First-principles data

Calculations on Se_Cu at the (111) intrinsic stacking fault in cubic Cu (Fm-3m) with r²SCAN (remark: this method missed its lab check) yield a change in fault energy per 1% of sites, estimated for a dilute random solid solution of -12.2 mJ/m².
Calculations on Hf on Ir's site at the intrinsic stacking fault on (111) in Ir (Fm-3m) with r²SCAN (remark: this method missed its lab check) yield a change in fault energy per 1% of sites, estimated for a dilute random solid solution of -29.0 mJ/m².
With r²SCAN, we obtain for substitutional Ge solute on the Rh site at a coherent (111) twin boundary in cubic Rh (Fm-3m) (remark: this method missed its lab check) a change in fault energy per 1% of sites, estimated for a dilute random solid solution of -4.1 mJ/m².
With r²SCAN (VASP), we obtain for Ca on Ag's site at the intrinsic stacking fault on (111) in Ag (Fm-3m) (remark: this method missed its lab check) a change in fault energy per 1% of sites, estimated for a dilute random solid solution of -0.9 mJ/m².
Calculations on substitutional Co solute on the Ru site at a coherent (111) twin boundary in cubic Ru (Fm-3m) with r²SCAN (remark: this method missed its lab check) yield a change in fault energy per 1% of sites, estimated for a dilute random solid solution of 0.7 mJ/m².
With r²SCAN, we obtain for aluminum on a zirconium site at an I2-type (0001) stacking fault in hexagonal Zr (P6<sub>3</sub>/mmc) (remark: this method missed its lab check) a change in fault energy per 1% of sites, estimated for a dilute random solid solution of -14.4 mJ/m².
With r²SCAN, we obtain for Fe on Hf's site at the I2 stacking fault on (0001) in Hf (P63/mmc) (remark: this method missed its lab check) a change in fault energy per 1% of sites, estimated for a dilute random solid solution of -13.1 mJ/m².
Calculations on Ge on Pt's site at the coherent twin boundary on (111) in Pt (Fm-3m) with r²SCAN (remark: this method missed its lab check) yield a change in fault energy per 1% of sites, estimated for a dilute random solid solution of -1.4 mJ/m².
Calculations on Ti_Al at the (111) intrinsic stacking fault in cubic Al (Fm-3m) with r²SCAN (VASP) (remark: this method missed its lab check; the reference site may not be converged) yield a change in fault energy per 1% of sites, estimated for a dilute random solid solution of -7.3 mJ/m².
With r²SCAN (VASP), we obtain for substitutional Bi solute on the Au site at a coherent (111) twin boundary in cubic Au (Fm-3m) (remark: this method missed its lab check) a change in fault energy per 1% of sites, estimated for a dilute random solid solution of -1.4 mJ/m².